Calculated properties

Compound  Symmetry  Case  Functional  Formation energy from the elements [eV atom⁻¹]  experimental value
orthorhombic copper germanate  -  -  r2SCAN+U+rVV10  -1.45  -
LaZnAl<sub>3</sub>  No. 107  -  r²SCAN  -0.47  -
Cs<sub>2</sub>MgCl<sub>4</sub>  No. 62  -  r²SCAN  -2.26  -
Hg<sub>2</sub>SiSe<sub>4</sub>  No. 121  -  r²SCAN  -0.37  -
CuMg<sub>2</sub>InTe<sub>4</sub>  No. 121  -  r2SCAN+rVV10  -0.66  -
oxygen difluoride  No. 41  -  r2SCAN+rVV10  -0.02  -
NaBiTi2O6  R3  -  r2SCANh  -2.65  -
Ti3CdO  Pm-3m  -  r²SCAN  -1.16  -
KP<sub>3</sub>  No. 1  -  r²SCAN  -0.42  -
Hg<sub>3</sub>MoO<sub>6</sub>  No. 148  -  r2SCAN+U  -0.94  -
TiCuAu<sub>3</sub>  No. 8  -  r²SCAN  -0.27  -
PbLaBi<sub>3</sub>Si<sub>3</sub>O<sub>13</sub>  No. 173  -  r²SCAN  -2.39  -
fluorite-type PtGa<sub>2</sub>  No. 225  -  r²SCAN  -0.63  -
ThIrSb<sub>3</sub>  No. 57  -  r²SCAN  -0.68  -
Nb2BSe  P63/mmc  -  r²SCAN  -0.85  -
rhombohedral barium cerate  -  -  r²SCAN  -3.42  BaCeO3 (Pnma): formation enthalpy -1686.5 kJ/mol (298.15 K, calorimetry)
AlZr2S4  Fd-3m  -  r²SCAN  -1.55  -
technetium carbide  No. 109  -  r²SCAN  0.11  -
In<sub>2</sub>GeS  No. 122  -  HSE  -0.29  -
rhombohedral antimony telluride  No. 166  -  r2SCAN+rVV10  -0.13  formation enthalpy -56.5 kJ/mol, or -0.117 eV/atom (rhombohedral, 298 K)
Si28BC31P4  P-43m  -  r²SCAN  -0.22  -
RbTlCdTe<sub>3</sub>  No. 9  -  r2SCAN+rVV10  -0.60  -
La<sub>2</sub>CuSbSe<sub>4</sub>S  No. 62  -  r2SCAN+rVV10  -1.42  -
Y<sub>8</sub>P<sub>6</sub>N  No. 225  -  r²SCAN  -1.69  -
ZnGaGeN3  P2  no spin  HSE  -0.29  -
AgAsS  No. 62  -  HSE  -0.13  -
Mg<sub>6</sub>ZnVO<sub>8</sub>  No. 123  -  r2SCAN+U  -2.74  -
Hf<sub>2</sub>Ta<sub>4</sub>V<sub>7</sub>  No. 166  -  r²SCAN  -0.01  -
AlB2-type CrB2  P6/mmm  -  r²SCAN  -0.35  formation enthalpy -125.5 kJ/mol (hexagonal, 298 K)
Mg<sub>3</sub>Mn<sub>5</sub>O<sub>4</sub>(BO<sub>3</sub>)<sub>4</sub>  No. 1  -  r2SCAN+U  -2.54  -
Al<sub>2</sub>SiO<sub>5</sub>  No. 36  -  r²SCAN  -3.14  Al2SiO5 (sillimanite, Pnma): formation enthalpy -2587.8 kJ/mol, or -3.3525 eV/atom (298 K)
TiPdPb  No. 115  -  r²SCAN  -0.35  -